Computed values

Task: estimate the r2SCAN+D3(BJ) result for rhombohedral Cl4OS3U2 [R3m, rhombohedral] (remark: doubtful: the cell and its end members may not have kept one structure).
Answer: ΔH_mix relative to UO2Cl2 (R-3m) and US2Cl2 (R-3m) 9.346 meV atom⁻¹

Task: estimate the r²SCAN result for neutral Va_Pd (site 6 of 7) in triclinic Pd13Pt2 [P-1, triclinic] (30-atom host supercell, Pd-rich regime).
Answer: formation energy 1.17 eV

Q: What does r2SCAN+rVV10 give for monoclinic PdS2Se4V2 [C2/m, monoclinic]?
A: The unit-cell parameter a is 12.19 angstrom, the lattice constant b is 3.160 angstrom, the unit-cell edge length c is 9.885 angstrom, the ρ is 5.630 g/cm^3, the mean NN distance is 2.403 angstrom and the lattice angle β of the conventional cell is 114.3 degrees.

Task: estimate the HSEsol result for a neutral Al vacancy in Ba4Au3Al [Pmm2] (32-atom cell).
Answer: mean density of states in a window of roughly ±0.4 eV centred on EF 0.672 states/eV per atom